First-principles data

## Ce2MnCuSi4 (Amm2, orthorhombic)
DFT (PBEsol) results
N(E) within ~0.2 eV of E_F: 1.319 states/eV per atom
spin polarisation in the vicinity of the Fermi level: -18.09 %
highest spin magnetic moment among all atomic sites: 1.123 μB

## In2Cu2BiSb (P-4m2, tetragonal), under 1 GPa
hybrid DFT (HSE06) results
remark: doubtful: the k-mesh, or the interpolation on it, may be too coarse
N(E) within ~0.2 eV of E_F: 0.376 states/eV per atom

## Ga2B2N3As (P3m1)
rev-vdW-DF2 results
N(E) within ~0.2 eV of E_F: 0.212 states/eV per atom

## YMg2La (Fm-3m, cubic)
SOGGA results
N(E) within ~0.2 eV of E_F: 1.056 states/eV per atom
Fermi-surface average of v_F: 3.013 10⁵ m/s